DFT results

compound & symmetry & theory & elastic stiffness C44 [GPa] & elastic stiffness C55 [GPa] & elastic stiffness C66 [GPa] \\
\hline
BMoNi & Pnma & r2SCAN & 190 & 171 & 210 \\